Task: estimate the rev-vdW-DF2 result for the band of the bend of OH bonded to Si (mixed with the Si-O stretch of OH bonded to Si; motion of the slab's own bonds; the 3rd highest in wavenumber of 3 such; one mode per cell) at the reacting site after the step O-Ru(C5H5)(CO)2* + H2O → O-Ru(OH)(CO)2* + CpH (earlier: RuCpEt(CO)2 binds at O-H and loses Et as C2H6) on OH-terminated α-cristobalite SiO₂(101) with 4.9 single Si-OH groups per nm² (lateral cell size 1.6 nm²) (remark: such values missed their lab check in r2SCAN+rVV10; the product may have lower forms).
Answer: harm. freq. 970 cm-1

Q: What does r2SCAN+rVV10 give for the band of the symmetric Si-H stretch of SiH3 bonded to Si (one mode per cell) at the reacting site after the step SiH3CH3(g) → SiH3* + CH3* (at the two atoms of one dimer (bare Si and bare Si)) on Si(001)-2×1 with adsorbed H on all spectator sites (lateral cell size 2.4 nm²) (remark: the product may have lower forms)?
A: The harm. freq. is 2191 cm-1, the Morse estimate of the anharmonic vibrational wave number is 2113 cm-1 and the harmonic frequency of the deuterated isotopologue (D replacing H) is 1559 cm-1.

Q: What does rev-vdW-DF2 give for the band of the in-plane vibration of H bonded to three Mo (mixed with the up-and-down vibration of H bonded to three Mo; 2 modes per cell) at the reacting site before the step SiH3* → SiH2* + H* (earlier: SiH4 dissociates at its bond to H) on clean Mo(110) surface (lateral cell size 1.1 nm²) (remark: such values missed their lab check in r2SCAN+rVV10)?
A: The intensity-weighted mean harmonic frequency is 743 cm-1.

Q: What does rev-vdW-DF2 give for the band of the rock of CH3 bonded to Si (mixed with the antisymmetric Si-C stretch of CH3 bonded to Si; Al-O stretch of OH bonded to two Al; the 3rd highest in wavenumber of 3 such; 2 modes per cell) at the reacting site after the step O-H* + SiMe3(NMe2) → O-SiMe3* + HNMe2 on (0001)-oriented α-Al₂O₃ with a hydroxylated surface (15.3 bridging OH sites/nm²) (lateral cell size 1.4 nm²) (remark: such values missed their lab check in r2SCAN+rVV10; the product may have lower forms)?
A: The intensity-weighted mean harmonic frequency is 648 cm-1.